{"formula": "NaMoTl2F6", "sg": "Fm-3m, No. 225", "case": "under biaxial strain of +2% in the (111) plane", "xc": "DD-r²SCANH", "maximum spin magnetic moment on a single atom [μ_B]": 2.026}
{"formula": "GdScO2", "sg": "R-3m, No. 166", "case": "pressure: 12 GPa", "xc": "DFT-HSE06", "maximum spin magnetic moment on a single atom [μ_B]": 6.924}
{"formula": "α-O", "sg": "C2/m", "case": "at 4.5 GPa", "xc": "DFT (LDA)", "maximum spin magnetic moment on a single atom [μ_B]": 1.000}
{"formula": "LiRuF6", "sg": "P312", "case": "+3% biaxial strain in the (11-20) plane", "xc": "vdW-DF-C09", "maximum spin magnetic moment on a single atom [μ_B]": 1.966, "strain-induced change in total energy [meV per atom]": 4.286, "mean biaxial stress (tension positive) [GPa]": 1.818}
{"formula": "TiVBr6", "sg": "P-31m, No. 162", "xc": "HISS", "maximum spin magnetic moment on a single atom [μ_B]": 2.519}
{"formula": "FeLa2TiO6", "sg": "P21/c, No. 14", "xc": "DFT-r2SCAN", "maximum spin magnetic moment on a single atom [μ_B]": 3.557}
{"formula": "1T-VSe2", "sg": "P-3m1, No. 164", "case": "under uniaxial strain of +1% in the [0001] direction", "xc": "HSE12s", "maximum spin magnetic moment on a single atom [μ_B]": 1.792}
{"formula": "RbFeO6Cl", "sg": "P312, No. 149", "xc": "AM05", "maximum spin magnetic moment on a single atom [μ_B]": 1.603}